| Crystal | System | Method | Remark | Result |
|---|---|---|---|---|
| an isolated pair of neutral Mn and Se atoms | lowest electronic state found, relative to the separate atoms | scalar-relativistic PBE0 | not checked against measurements | interaction energy (2 Å apart) -2.423 eV |
| isolated Fe atom on a suspended pristine 1H-MoTe<sub>2</sub> monolayer | at its adsorption site | r2SCAN+rVV10 | - | Bader charge of Fe 0.35 e; Hirshfeld moment of Fe 3.25 μB; net spin moment 4 μB; shortest Fe-Te distance 2.58 Å |
| bare Co(0001) surface | reaction MoCp2H2 → C10H11Mo* + H* (by C-H scission; MoCp2H2 = bis(cyclopentadienyl)dihydridomolybdenum), 0.84 nm² periodic slab model | r2SCAN+rVV10 | not checked against measurements | reaction energy (from the separated reactants to the adsorbed products) -2.30 eV |
| amorphous In-Ga-Zn-O (In:Ga:Zn = 5:1:3) | O atom (bonded to 2 In and 2 Zn; 3.48 Å from the defect) at an O vacancy holding one H (charge +1; as H on metal; the missing O was bonded to 3 In and 1 Zn; nearest metals In at 2.0 Å, In at 2.2 Å, Zn at 2.2 Å, In at 2.7 Å and In at 3.5 Å) | DFT (r2SCAN) | such values missed their lab check; a learned potential made the glass; the sign means little, as η is near 1 | quadrupole coupling C_Q of ¹⁷O 3.31 MHz; field-gradient asymmetry η 0.96 |
| an isolated pair of neutral Sc and Ti atoms | lowest electronic state found, relative to the separate atoms | scalar-relativistic MP2 | not checked against measurements; far from CCSD(T), as second order isn't enough | interaction energy (1.3 Å apart) 16.17 eV; interaction energy (1.4 Å apart) 9.023 eV; interaction energy (1.5 Å apart) 4.578 eV; interaction energy (1.6 Å apart) 1.780 eV; interaction energy (1.8 Å apart) -1.204 eV |
| HfBr<sub>4</sub> on β-Si<sub>3</sub>N<sub>4</sub>(0001) with 6.0 F and 6.0 NH per nm² | molecular adsorbate, areal density 0.67 nm⁻² | r2SCAN+rVV10 | not checked against measurements | adsorption energy (negative if bound) -0.64 eV |
| bare RuAl(110) surface | surface Ru atom (bonded to 6 Al and 4 Ru, and to 2 C and Co of the adsorbate; 0.1 Å above the adsorbate-free surface's top heavy atom) beside reacted dicobalt hexacarbonyl tert-butylacetylene (split into C10H9Co2O4 (on Al and Ru), 2 × CO (on Ru) and H (on Ru)), adsorbate coverage of 1.00 per nm² | r2SCAN on r2SCAN+rVV10 geometries | other products may be lower | Bader charge of Ru (ground state) -1.11 e; Bader charge of Ru (with the core hole, counting its charge) -1.10 e |
| amorphous In-Ga-Zn oxide (In:Ga:Zn = 1:2:1) | O atom (bonded to 2 Ga and 1 Zn; 3.21 Å from the defect) at interstitial H (charge -1; as H on metal; nearest metals Zn at 1.6 Å, In at 1.9 Å, Ga at 2.8 Å, In at 2.9 Å and In at 2.9 Å) | LAK on r2SCAN geometries | such values missed their lab check; a learned potential made the glass; usually not the lowest form at this charge | quadrupole coupling C_Q of ¹⁷O 4.89 MHz |
| monoclinic (P21/c) ZrO2 with Cr on 6.25% of the cation sites and compensating vacancies on 1.56% of the O sites | stress-free, one quasi-random Zr30Cr2O63 cell | r2SCAN+rVV10 | - | mean Bader charge of Cr 1.87 e; mean Bader charge of Zr 2.68 e; mean Bader charge of O -1.34 e |
| reduced-density amorphous InGaZnO<sub>4</sub> (ρ = 5.53 g cm⁻³) | In atom (bonded to 5 O; 3.47 Å from the defect) at interstitial H (charge -1; as H on metal; nearest metals Ga at 1.6 Å, Zn at 2.0 Å, Ga at 2.6 Å, Zn at 3.1 Å and In at 3.2 Å) | DFT (r2SCAN) | such values missed their lab check, which had only other elements; a learned potential made the glass; usually not the lowest form at this charge | quadrupole coupling C_Q of ¹¹⁵In -210 MHz; field-gradient asymmetry η 0.33 |
| GaN(0001)-2×2, N adatom structure, H-covered | reaction In(CH3)3(g) + H* → In(CH3)2* + CH4(g) (exchange with a surface group; the molecule's C atom bonds to the surface group's H atom, and the rest of the molecule stays on the surface) at a surface N adatom, 1.05 nm² simulation cell | RPBE//r2SCAN+rVV10 | not checked against measurements | adsorption energy before reaction (negative if bound) 0.03 eV; reaction energy (from the separated reactants to the separated products) -0.42 eV; reaction energy (from the separated reactants to the adsorbed products, before desorption) -0.30 eV; desorption energy of the gaseous product -0.12 eV |
| polar Pca2₁ phase of HfO<sub>2</sub> with 12.5 cat.% Gd and compensating vacancies on 3.12% of O sites | zero stress, single Hf<sub>28</sub>Gd<sub>4</sub>O<sub>62</sub> SQS, homogeneous polarization switching via the tetragonal phase | HSE06 on r2SCAN+rVV10 geometries | not checked against measurements | switching barrier 40.7 meV per formula unit |